Calculated properties

orthorhombic Pb₂SnTiO₆ (space group No. 25) | GGA-PBE (remark: doubtful) | hole mass (harmonic mean over directions) 0.697 m_e
Al2SnWO8 (space group Cm), +1.12% shear strain between [100] and [010] | GGA-PBE (remark: doubtful) | hole mass (harmonic mean over directions) 5.518 m_e
HfZrS4 (space group C2/m) | GGA-PBE | hole mass (harmonic mean over directions) 0.653 m_e
rhombohedral Zn₂HfSnO₆ (space group No. 146) | GGA-PBE (remark: doubtful) | hole mass (harmonic mean over directions) 4.463 m_e
cubic PbHfO₃ (space group No. 221), cell parameters taken from PbTiO₃ | LAK | hole mass (harmonic mean over directions) 0.436 m_e
39R-SiC, (0001) plane strained biaxially by +4.5% | GGA-PBEsol | hole mass (harmonic mean over directions) 0.513 m_e | energy relative to the unstrained cell 70.12 meV/atom | mean in-plane stress, positive in tension 22.11 GPa [observed: SiC (6H, P63mc): hole mass 1 m_e (p-type, Hall measurements)]
rhombohedral ScCu₃Se₃ (space group No. 148) | vdW-DF | hole mass (harmonic mean over directions) 0.329 m_e
rhombohedral SrCd₄S₅ (space group No. 166), under 6 GPa | GGA-PBEsol (remark: doubtful) | hole mass (harmonic mean over directions) 0.464 m_e
W3MoSe8 (space group Pmm2), +3.6% uniaxial strain along [010] | GGA-PBE | hole mass (harmonic mean over directions) 0.989 m_e
MgZnAl4O8 (space group Cm), -1.5% biaxial strain in the (001) plane | r²SCAN | hole mass (harmonic mean over directions) 3.146 m_e | energy relative to the unstrained cell 4.289 meV/atom | mean in-plane stress, positive in tension -4.531 GPa
orthorhombic LaPb₂NbO₆ (space group No. 25) | GGA-PBEsol (remark: doubtful) | hole mass (harmonic mean over directions) 0.975 m_e
monoclinic ZrSi₅N₈ (space group No. 6) | GFN1-xTB (tight binding) | hole mass (harmonic mean over directions) 2.101 m_e | shear modulus (Hill average) 52.48 GPa | Young's modulus (Hill average) 141.3 GPa | Poisson's ratio (Hill average) 0.346 | longitudinal speed of sound in a polycrystal 8.111 km/s
orthorhombic Cd₂ZnTe₃ (space group No. 36), biaxially strained by +2% in the (010) plane, cell otherwise fixed | GGA-PBEsol | hole mass (harmonic mean over directions) 0.157 m_e | mean in-plane stress, positive in tension 1.830 GPa
InGaO3 (space group R32), -1.2% biaxial strain in the (0001) plane | GGA-PBE (remark: doubtful) | hole mass (harmonic mean over directions) 2.333 m_e
monoclinic Sc₄InN₅ (space group No. 12) | GGA-PBE | hole mass (harmonic mean over directions) 0.516 m_e | shear modulus (Hill average) 130.3 GPa | Young's modulus (Hill average) 318.1 GPa | Poisson's ratio (Hill average) 0.221 | longitudinal speed of sound in a polycrystal 8.414 km/s
tetragonal GeO₂ | GGA-PBE | hole mass (harmonic mean over directions) 1.324 m_e
rhombohedral ScInN₂ (space group No. 166) | mBJ | hole mass (harmonic mean over directions) 0.488 m_e
SrPbF4 (space group R-3m) | GGA-PBE | hole mass (harmonic mean over directions) 5.491 m_e
tetragonal Al₅YN₆ (space group No. 123) | LDA (remark: doubtful) | hole mass (harmonic mean over directions) 0.190 m_e
monoclinic GeSiO₄ (space group No. 5), under uniaxial strain of +4.5% in the [001] direction | GLLB-SC (remark: doubtful) | hole mass (harmonic mean over directions) 3.684 m_e
trigonal GdScO₃ (space group No. 156) | GGA-PBE | hole mass (harmonic mean over directions) 0.979 m_e | largest spin moment on one atom 6.761 μB
orthorhombic Al₃P₂As (space group No. 44) | GGA-PBE | hole mass (harmonic mean over directions) 0.349 m_e
monoclinic Hf₃Si₃N₈ (space group No. 6), cell parameters taken from Ge₃Si₃N₈ | GGA-PBE | hole mass (harmonic mean over directions) 0.814 m_e
cubic In₃GaP₄ (space group No. 215), (001) plane strained biaxially by -3% | PBE+D3 | hole mass (harmonic mean over directions) 0.164 m_e